Computed values

* La₃Fe₂B₂N₃ (#139), (100) surface plane, 3.6 Å thick: DFT-PBEsol density of states within about 0.2 eV of the Fermi energy 0.550 states/eV per atom, spin polarization near E_F -16.55 %, maximum spin magnetic moment on a single atom 1.907 μB
* FePtCu₂ (#119), (100) surface plane, 5.5 Å thick: DFT-HSE06 density of states within about 0.2 eV of the Fermi energy 0.339 states/eV per atom, spin polarization near E_F -14.29 %, maximum spin magnetic moment on a single atom 3.600 μB
* Mo₃IrPt₂ (#10), (100) surface plane, 14.6 Å thick: v2-sregTM density of states within about 0.2 eV of the Fermi energy 0.715 states/eV per atom
* Zr₂PtPdGa₂ (#187), (112̄0) surface plane, 8.9 Å thick: DFT-HSE06 density of states within about 0.2 eV of the Fermi energy 0.630 states/eV per atom
* IrCu (#129), (101) surface plane, 10.1 Å thick: TASK density of states within about 0.2 eV of the Fermi energy 0.850 states/eV per atom
* PdNiSn (#11), (100) surface plane, 7.7 Å thick: DFT (LDA) density of states within about 0.2 eV of the Fermi energy 0.634 states/eV per atom
* Ta₇Mo (#139), (100) surface plane, 11.5 Å thick: TM density of states within about 0.2 eV of the Fermi energy 1.230 states/eV per atom
* MgHfZrZn (#99): BLYP density of states within about 0.2 eV of the Fermi energy 0.777 states/eV per atom, mean magnitude of the group velocity on the Fermi surface 3.377 10⁵ m/s